Computed values

According to GGA-PBEsol, the (11-20) surface of ZrMoN2 (space group P-6m2) (6.0 Å film) has a density of electronic states g(E) within roughly 0.2 eV on either side of the Fermi level of 0.918 states/eV per atom.
According to r2SCAN meta-GGA, RuNi (space group No. 166) has a density of electronic states g(E) within roughly 0.2 eV on either side of the Fermi level of 1.194 states/eV per atom and a Fermi velocity averaged over the Fermi surface of 4.039 10⁵ m/s.
According to r2SCAN meta-GGA, the (11-20) face of Ca2N (dicalcium nitride) (space group No. 166) (9.0 Å thin film) has a density of electronic states g(E) within roughly 0.2 eV on either side of the Fermi level of 0.285 states/eV per atom.
According to GGA-PBEsol, Li3Ag (110) (space group No. 225) (9.1 Å thin film) (remark: doubtful) has a density of electronic states g(E) within roughly 0.2 eV on either side of the Fermi level of 0.383 states/eV per atom.